[HSE06 hybrid DFT] scheelite-type YVO4 in I41/a, -1.2% biaxial strain in the (100) plane: theoretical smallest direct gap = 4.449 eV, energy relative to the unstrained cell = 2.643 meV/atom, mean in-plane stress, positive in tension = -2.816 GPa [expt.: unstrained YVO4 (I41/amd): optical gap = 4.0 eV (absorption edge, approximate)]
[rSCAN] cubic indium germanide InGe in #216: density of states within about 0.2 eV of the Fermi level = 0.659 states/eV per atom, mean Fermi velocity = 7.160 10⁵ m/s
[DFT-LDA] orthorhombic U-Co-Pt-Sn compound U2CoPtSn in #26: density of states within about 0.2 eV of the Fermi level = 2.127 states/eV per atom, spin polarisation near the Fermi level = 62.93 %, largest spin moment on one atom = 1.408 μB
[DFT (PBEsol)] rhombohedral lithium niobium oxide LiNbO3 in #160: elastic constant C33 = 200.0 GPa, elastic constant C44 = 12.84 GPa, Poisson's ratio (Hill average) = 0.392 [expt.: LiNbO3 (R3c): Poisson's ratio = 0.25]
[r2SCAN meta-GGA] tetragonal strontium iron niobium oxide Sr2FeNbO6 in #87 (remark: not the ground state): net magnetic moment = 0.50 μB per atom
[r2SCAN meta-GGA] MgY2Ni4Ge3 in P-4m2: density of states within about 0.2 eV of the Fermi level = 0.595 states/eV per atom
[DFT-LDA] orthorhombic titanium niobium germanide Ti3Nb3Ge4 in #38, (001)-plane biaxial strain: +2%: density of states within about 0.2 eV of the Fermi level = 0.424 states/eV per atom
[mBEEF] tetragonal Sc-Au-Tl compound Sc2AuTl in #123: volume = 21.3 Å³ per atom
[r²SCAN+D3(BJ)] C6H6BrN in P21/m: formation energy = -0.09 eV per atom
[DFT (PBEsol)] monoclinic indium gallium nitride In5Ga3N8 in #12: theoretical smallest direct gap = 0.256 eV
[HISS+SOC] monoclinic C6I2N4Te2 in #14, pressurized to 6 GPa: theoretical band gap = 0.00 eV
[PBEsol+DMFT] Mo3VSe3Te5 in P3m1, at 6 GPa: largest lasting moment of a d shell in the paramagnet = 0.663 μB, largest instantaneous moment of a d shell = 1.940 μB, mass enhancement of the quasiparticles = 1.601